DFT results

With r²SCAN+rVV10, we obtain for Ga2SeS2 [I41md] (T = 600 K) a lattice contribution to the thermal conductivity parallel to a of 1.9 W/mK, a κ_L along b of 1.9 W/mK and a lattice thermal conductivity along [001] of 1.8 W/mK.
Calculations on SrLa2HfO6 [R3] (T = 600 K) with DFT-r2SCAN yield a κ_ph of 2.4 W/mK, an isotopically pure lattice thermal conductivity of 2.4 W/mK, a lattice thermal conductivity κ_L for 100 nm grains of 1.9 W/mK, a lattice thermal diffusivity of 0.99 mm²/s, an isochoric heat capacity Cv of 2.48 MJ/(m³ K) and a heat-capacity-weighted relative anharmonic linewidth (% of phonon frequency) of 6.6.
With r²SCAN+U, we obtain for NiGeF6 [P-31c] (T = 300 K) a κ_ph of 8.9 W/mK, an isotopically pure lattice thermal conductivity of 9.0 W/mK, a lattice thermal conductivity κ_L for 100 nm grains of 6.0 W/mK, a lattice thermal diffusivity of 3.0 mm²/s, an isochoric heat capacity Cv of 2.97 MJ/(m³ K) and a heat-capacity-weighted relative anharmonic linewidth (% of phonon frequency) of 1.8.
With DFT-r2SCAN, we obtain for Na3AlF6 [P21/c] (at 300 K) a lattice contribution to the thermal conductivity parallel to a of 1.4 W/mK, a κ_L along b of 1.6 W/mK and a lattice thermal conductivity along [001] of 1.5 W/mK.